Within DFT-r2SCAN, LiSi2N3 [#9] is found to have an E_form of -1.23 eV atom⁻¹.
Within DFT-r2SCAN, ThPdPb [F-43m] is found to have an E_form of -0.82 eV atom⁻¹.
TiHCl2 [#12] was studied in r²SCAN+U, where its E_form equals -1.25 eV atom⁻¹.
Au3TlIn8 [#221] was studied in DFT-r2SCAN, where its E_form equals -0.19 eV atom⁻¹.
perovskite KVF3 was studied in r²SCAN+U, where its E_form equals -3.07 eV atom⁻¹.
ScNiAs [#186] (spin polarisation off) was studied in DFT-r2SCAN, where its E_form equals -1.06 eV atom⁻¹.
Li2BeH4 [#112] was studied in DFT-r2SCAN, where its E_form equals -0.27 eV atom⁻¹.
In the lab, Na2CrO4 (orthorhombic, Cmcm) shows a formation enthalpy of -1329 kJ/mol (298 K). Within DFT-r2SCAN, Na2CrO4 [P-3m1] is found to have an E_form of -2.02 eV atom⁻¹.
Within r²SCAN+rVV10, LaAuO2 [Pmmn] is found to have an E_form of -2.25 eV atom⁻¹.
LiBa2InO4 [#70] was studied in DFT-PBE, where its E_form equals -1.88 eV atom⁻¹.
Within DFT-r2SCAN, Eu2Si2O7 [#12] is found to have an E_form of -3.15 eV atom⁻¹.
KTl2Ag3S3 [P63/mmc] was studied in r²SCAN+rVV10, where its E_form equals -0.45 eV atom⁻¹.